Computed values

With OFR2, we obtain for MoW3Cr2Pd2N2 [Fmmm] (remark: doubtful: it includes the strain energy of another functional's geometry) an enthalpy of mixing ΔH_mix from the P4/mmm end members Mo2CrPdN and W2CrPdN of -2.100 meV per atom.

Calculations on MoWCrPdN [Pmmm] with SCAN (remark: doubtful: it includes the strain energy of another functional's geometry) yield an enthalpy of mixing ΔH_mix from the P4/mmm end members Mo2CrPdN and W2CrPdN of 31.46 meV per atom.